Simulation summary

* Sc₅GeTe₄ [I4/m, no. 87], (100)-oriented surface, d_slab = 13.7 Å: LDA density of states within about 0.2 eV of the Fermi level 0.733 states/eV per atom
* Re-Ga compound ReGa₃ [P4₂/mnm, no. 136], (100)-oriented surface, d_slab = 9.7 Å: r2SCAN density of states within about 0.2 eV of the Fermi level 0.455 states/eV per atom
* indium(III) antimonide-IV [Cmcm, no. 63], (110)-oriented surface, d_slab = 4.3 Å: r2SCAN+rVV10 (remark: doubtful: the cells may differ in a second way, such as a distortion that only some of them made, so their differences needn't come from the stated change) density of states within about 0.2 eV of the Fermi level 0.486 states/eV per atom
* HfZrTa₂Si₂ (hafnium zirconium tantalum silicide) [I4mm, no. 107], (100)-oriented surface, d_slab = 9.5 Å: r2SCAN density of states within about 0.2 eV of the Fermi level 0.787 states/eV per atom
* SbSe₂ [R-3m, no. 166]: HSE06+D3(BJ) density of states within about 0.2 eV of the Fermi level 0.548 states/eV per atom
* iron disilicide, thin film exposing the (110) face, approximately 8 Å thick, with Co on the outermost Fe sites: GAM density of states within about 0.2 eV of the Fermi level 0.794 states/eV per atom
* LaPt4Zn2Al [R-3m]: vdW-DF3-opt2 density of states within about 0.2 eV of the Fermi level 0.440 states/eV per atom
* NbV₃Te₈ (niobium vanadium telluride) [R-3m, no. 166], ultrathin sheet, 2-layer slab: LDA density of states within about 0.2 eV of the Fermi level 0.427 states/eV per atom, spin polarisation near the Fermi level -1.25 %, largest spin moment on one atom 1.208 μB
* Fe8Pt [I4/mmm], (100) surface, 12.8 Å film: r2SCAN density of states within about 0.2 eV of the Fermi level 0.614 states/eV per atom, spin polarisation near the Fermi level -58.21 %, largest spin moment on one atom 3.137 μB
* Y-Sc-In-Al compound YScInAl [F-43m, no. 216], (110)-oriented surface, d_slab = 7.5 Å: rev-vdW-DF2 density of states within about 0.2 eV of the Fermi level 1.166 states/eV per atom
* MoCo5 [P-62m]: HSE06 density of states within about 0.2 eV of the Fermi level 0.464 states/eV per atom, spin polarisation near the Fermi level -9.16 %, largest spin moment on one atom 2.016 μB
* Ni8Sb [I4/mmm], (110) surface, 10.6 Å film: vdW-DF-C09 density of states within about 0.2 eV of the Fermi level 1.599 states/eV per atom, spin polarisation near the Fermi level -46.79 %, largest spin moment on one atom 0.347 μB
* δ-Al3Ni2 [P-3m1], (11-20) surface, 6.0 Å film: PBEsol (remark: doubtful) density of states within about 0.2 eV of the Fermi level 0.517 states/eV per atom
* La3Ni2N3P2 [I4/mmm], (100) surface, 7.5 Å film: WC density of states within about 0.2 eV of the Fermi level 0.532 states/eV per atom
* Gd-Pt-In compound GdPt₂In, thin film exposing the (10-10) face, approximately 8 Å thick, with Y on the outermost Gd sites: HSE06 (remark: doubtful) density of states within about 0.2 eV of the Fermi level 0.426 states/eV per atom
* WMo9 [P4/mmm]: PBEsol (remark: doubtful) density of states within about 0.2 eV of the Fermi level 0.609 states/eV per atom